NbTaHf<sub>2</sub>Ge<sub>2</sub> (space group Immm), applied [001]–[010] shear of +1.5%; PET-OMAD-S (machine-learned potential); lowest optical phonon at the zone centre (negative if imaginary) 85.17 cm⁻¹
Pd<sub>3</sub>Zr (space group Pm-3m); HSE06; lowest optical phonon at the zone centre (negative if imaginary) 127.6 cm⁻¹